DFT (PBEsol) gives LaZrPd2Ge2 (space group P-3m1) a V/N of 20 A^3/atom.
PBEsol+DMFT gives Ti2CrCN2 (space group Fmm2) (pressurized to 8 GPa) a largest screened d-shell local moment in the paramagnetic phase of 2.269 μB and a largest unscreened (instantaneous) d-shell local moment of 2.709 μB.
DFT (PBEsol) gives La2Ag3Au (space group Pmm2) a density of states within about 0.2 eV of the Fermi energy of 0.840 states/eV per atom.
DFT (r2SCAN) predicts that Sc8BiSbTe6 (space group Fmm2) has an a-axis length of 8.416 Å, a cell parameter along the b axis of 13.61 Å, a c lattice constant of 14.57 Å, a density ρ of 5.795 g/cc, a mean distance to the closest neighbouring atom of 2.942 Å and a d_min(Bi–first shell) of 2.971 Å.
DFT-LDA gives PNO2F6 (space group C2/m) ((001) plane strained biaxially by +2%) a calculated E_gap of 3.4 eV.
hybrid DFT (HSE06) gives Mn2Zr2CSn2 (space group I4/mmm) a density of states within about 0.2 eV of the Fermi energy of 0.323 states/eV per atom, an electron spin polarization in an energy window around E_F of -44.07 % and a max. atomic spin moment m_s of 3.508 μB.
DFT (PBEsol) predicts that FeCdGa5 (space group Ama2) has a formation energy per atom of 0.0 eV per atom.
MACE-MPA-0 (machine-learned potential) gives Ni3Co4Al (space group P4/mmm) a formation energy per atom of -0.1 eV per atom.
r2SCAN+rVV10 gives Co2TaSi2 (space group I4/mmm) (remark: doubtful: it includes the strain energy of another functional's geometry) a formation energy per atom of -0.4 eV per atom.
rev-vdW-DF2 gives Bi4STe5 (space group Cm) (+0.75% shear strain between [010] and [001]) an electron band mass of 0.14 m0.
DFT (PBEsol) predicts that ordered RbMg0.5Zn0.5F3 (space group Fm-3m) (remark: doubtful) has a direction-averaged hole mass m_h (harmonic mean) of 4.995 m0.
DFT (r2SCAN) predicts that Ag2CdSiSeTe3 (space group P1) (P1 chemical order, 42% hetero-pairs) has a V/N of 30 A^3/atom.